Computed values

free-standing (101) slab of polar orthorhombic (Pca21) Hf$_{0.5}$Zr$_{0.5}$O$_{2}$ with 8 cation layers, polar axis c, Hf and Zr in alternate planes, with 1 × (O replaced by 2 F) on each face per 37 Å² cell; r2SCAN+rVV10 (remark: not checked against measurements; includes the effect of the field from its faces' net charge; it may have no barrier to the lower form; only metastable); excess energy over the most stable geometry identified for the same slab 50 meV per cation
unsupported (001) nanosheet comprising 6 cationic layers of t-ZrO$_{2}$ (P42/nmc), indexed on a 3.6 × 3.6 × 5.2 Å cell, with 4 H2O taken up on each face per 26 Å² cell; r2SCAN+rVV10 (remark: not checked against measurements; it may have no barrier to the lower form; only metastable); excess energy over the most stable geometry identified for the same slab 63 meV per cation